Simulation summary

DFT-r2SCAN gives Sc4Ta2BC3 (space group P1) a B–neighbour distance averaged over the 6 closest atoms of 2.334 Å.